Calculated properties

DFT-LDA predicts that NbRhAu(100) surface (I4mm) (film 8.4 angstroms in thickness) has a work function φ of 4.29 eV.